Simulation summary

rev-vdW-DF2 run on Sn₃GeAsS₂Cl in Pm finished: ρ = 4.995 g/cm^3, nearest-neighbor distance averaged over all atoms = 2.591 Å, a-axis length = 4.499 Å, unit-cell edge length b = 3.972 Å, c lattice constant = 11.22 Å, conventional unit-cell parameter β = 90.02 deg
PBE+D3(BJ) run on ordered Ga₂S₁.₅Te₁.₅ in Cm finished: ρ = 5.525 g/cm^3, nearest-neighbor distance averaged over all atoms = 2.547 Å, a-axis length = 15.43 Å, unit-cell edge length b = 3.753 Å, c lattice constant = 7.924 Å, conventional unit-cell parameter β = 96.71 deg
GGA-PBE run on ordered Ta₀.₅Nb₀.₅VO₅ in Amm2 finished: ρ = 3.993 g/cm^3, nearest-neighbor distance averaged over all atoms = 1.775 Å, a-axis length = 7.000 Å, unit-cell edge length b = 6.971 Å, c lattice constant = 9.132 Å, average bond length from Ta to its 5 closest atoms = 1.943 Å
GGA-PBE run on ordered KTa₀.₅Nb₀.₅O₃ in Fm3̄m finished: ρ = 5.696 g/cm^3, nearest-neighbor distance averaged over all atoms = 2.180 Å, a-axis length = 8.054 Å, average bond length from Ta to its 6 closest atoms = 2.015 Å, average bond length from Nb to its 6 closest atoms = 2.012 Å
GGA-PBEsol run on Ga₂BAl₃N₆ in P31m finished: ρ = 4.425 g/cm^3, nearest-neighbor distance averaged over all atoms = 1.771 Å, a-axis length = 5.279 Å, c lattice constant = 4.901 Å, average bond length from Ga to its 4 closest atoms = 1.971 Å, average bond length from B to its 4 closest atoms = 1.612 Å
GGA-PBE run on BaSr2TiSn2O9 in P-3m1 finished: ρ = 6.049 g/cm^3, nearest-neighbor distance averaged over all atoms = 2.179 Å, a-axis length = 5.765 Å, c lattice constant = 7.076 Å, average bond length from Ti to its 6 closest atoms = 1.980 Å, average bond length from Sn to its 6 closest atoms = 2.070 Å
GGA-PBEsol run on SrCaHfSnO₆ in I4̄ finished: ρ = 6.665 g/cm^3, nearest-neighbor distance averaged over all atoms = 2.145 Å, average bond length from Sr to its 8 closest atoms = 2.708 Å, average bond length from Ca to its 8 closest atoms = 2.633 Å
r²SCAN run on Si3Sn2C in P321 finished: ρ = 4.597 g/cm^3, nearest-neighbor distance averaged over all atoms = 2.080 Å, a-axis length = 6.626 Å, c lattice constant = 6.339 Å, average bond length from Sn to its 4 closest atoms = 2.587 Å, average bond length from C to its 4 closest atoms = 1.995 Å
r²SCAN run on Ga3Al5Sb2As6 in Cm finished: ρ = 4.424 g/cm^3, nearest-neighbor distance averaged over all atoms = 2.482 Å, a-axis length = 14.20 Å, unit-cell edge length b = 8.199 Å, c lattice constant = 7.094 Å, conventional unit-cell parameter β = 109.5 deg
GGA-PBE run on ZrHf₅C₆ in C2/m finished: ρ = 11.57 g/cm^3, nearest-neighbor distance averaged over all atoms = 2.324 Å, a-axis length = 17.11 Å, unit-cell edge length b = 3.295 Å, c lattice constant = 5.704 Å, conventional unit-cell parameter β = 109.5 deg
GGA-PBE run on Cs₄BiNbBr₄Cl₈ in C2/m finished: ρ = 3.400 g/cm^3, nearest-neighbor distance averaged over all atoms = 2.809 Å, a-axis length = 13.68 Å, unit-cell edge length b = 7.876 Å, c lattice constant = 13.74 Å, conventional unit-cell parameter β = 108.6 deg
GGA-PBEsol run on NaTaO3 in R3c finished: ρ = 7.039 g/cm^3, nearest-neighbor distance averaged over all atoms = 2.050 Å, a-axis length = 5.499 Å, c lattice constant = 13.62 Å, average bond length from Na to its 6 closest atoms = 2.558 Å; vs measured: NaTaO3 (perovskite type, Pnma): density 7.119 g/cm³ (X-ray cell volume)